Calculated properties

RbAg3Te2 [C2/m], (010) surface plane, RbAg3Te2-terminated, with RbAg3Te2 beneath
functional: r²SCAN+rVV10
γ_surf: 0.5 J m-2

TiP-type ZrP, (10-10) surface plane, terminated by P (out of Zr2P), with 2 Zr (out of Zr2P) and 2 P beneath
functional: DFT-r2SCAN
γ_surf: 1.4 J m-2

CuMoF6 [P-1], (011) surface plane, terminated by half a layer of Cu, with F beneath
functional: r²SCAN+U
γ_surf: 0.5 J m-2

BaAg2Ge2 [I4/mmm], (001) surface, ending in half a plane of Ag over Ge
functional: DFT-r2SCAN
γ_surf: 0.9 J m-2

ScPtGe [Pnma], (100) surface, ending in half a plane of Sc over PtGe
functional: DFT-r2SCAN
γ_surf: 1.5 J m-2

Pr2Ni2Sn [Immm], (001) surface plane, Pr-terminated, with Ni2Sn beneath
functional: DFT-r2SCAN
γ_surf: 1.0 J m-2

Rb8ZrMo6O24 [C2/m], (010) surface plane, terminated by 2 O, with Rb2O2 beneath
functional: DFT-r2SCAN
γ_surf: 0.3 J m-2

EuRh2 [Fd-3m], (111) surface, ending in half a plane of Rh over Eu
functional: DFT-r2SCAN
γ_surf: 1.5 J m-2

Na2SnO3 [C2/c], (13-3) surface, ending in O over Na2SnO
functional: DFT-r2SCAN
γ_surf: 0.8 J m-2

GeAsTe3 [P21/m], (100) surface plane, Te-terminated, with As beneath
functional: r²SCAN+rVV10
γ_surf: 0.4 J m-2

PbCl2-type BaF2, (011) surface plane, F-terminated, with F and Ba beneath
functional: DFT-r2SCAN
γ_surf: 0.5 J m-2
measured: BaF2 (phase not stated): surface energy = 0.28 J/m² (78 K)

RhSbS [P213], (210) surface, ending in S over S and 2 Rh
functional: DFT-r2SCAN
γ_surf: 1.5 J m-2

La5Sn3 [I4/mcm], (211) surface plane, La-terminated, with La beneath
functional: DFT-r2SCAN
γ_surf: 0.8 J m-2

V2C [Pbcn], (010) surface, ending in V2C over V2C
functional: DFT-r2SCAN
γ_surf: 3.6 J m-2

Ca2Zn3Si [Fmmm], (001) surface, ending in half a plane of Ca over 2 Zn
functional: DFT-r2SCAN
γ_surf: 1.1 J m-2

Fe5B2 [Cmmm], (001) surface plane, terminated by half a layer of Fe, with Fe2B2 beneath
functional: DFT-r2SCAN
γ_surf: 2.9 J m-2

HoPdIn [P-62m], (10-10) surface plane, terminated by half a layer of HoPdIn, with In beneath
functional: DFT-r2SCAN
γ_surf: 1.3 J m-2

Cu2InAlS4 [I-42m], (102) surface plane, S-terminated, with Cu2InAlS2 beneath
functional: DFT-r2SCAN
γ_surf: 0.6 J m-2

C6H8Cl2CuN2 [C2/m], (001) surface plane, terminated by 2 H, with 2 H beneath
functional: r²SCAN+rVV10
γ_surf: 0.1 J m-2

Pt5AgSi [P4/mmm], (101) surface plane, terminated by half a layer of Pt, with Pt and Pt beneath
functional: DFT-r2SCAN
γ_surf: 1.7 J m-2

Mn3ZnC [Pm-3m], (111) surface, ending in half a plane of C over Mn3Zn
functional: DFT-r2SCAN
γ_surf: 2.0 J m-2

In2AsP [I-42d], (001) surface, ending in half a plane of In over AsP
functional: r²SCAN+rVV10
γ_surf: 1.0 J m-2

TiSn7O16 [Immm], (010) surface plane, terminated by 4 O, with TiSn7O8 beneath
functional: DFT-r2SCAN
γ_surf: 1.2 J m-2

In3BiTe [P21/m], (001) surface plane, In-terminated, with Te beneath
functional: r²SCAN+rVV10
γ_surf: 0.4 J m-2

SrAg2BiF8 [P-1], (012) surface plane, F-terminated, with F, F and F beneath
functional: DFT-r2SCAN
γ_surf: 0.3 J m-2

AgBS2 [R3c], (11-20) surface plane, Ag-terminated, with AgS beneath
functional: DFT-r2SCAN
γ_surf: 0.3 J m-2

BaAu3Ge [P4/nmm], (100) surface plane, terminated by half a layer of Au, with BaAuGe beneath
functional: DFT-r2SCAN
γ_surf: 0.6 J m-2

Ba3Ru2O7 [I4/mmm], (001) surface plane, O-terminated, with Ba beneath
functional: DFT-r2SCAN
γ_surf: 0.4 J m-2

IrIn3 [P42/mnm], (111) surface plane, terminated by half a layer of In, with In beneath
functional: DFT-r2SCAN
γ_surf: 0.8 J m-2

Ba3CaZn2 [P4mm], (100) surface plane, terminated by half a layer of Ba2Zn, with BaCaZn beneath
functional: DFT-r2SCAN
γ_surf: 0.6 J m-2

C14 YMg2 [P63/mmc], (10-10) surface plane, terminated by half a layer of Mg, with 2 Mg and Y2Mg beneath
functional: DFT-r2SCAN
γ_surf: 1.0 J m-2

ZnScRhO4 [Imma], (110) surface plane, terminated by half a layer of Zn, with 2 O beneath
functional: DFT-r2SCAN
γ_surf: 1.5 J m-2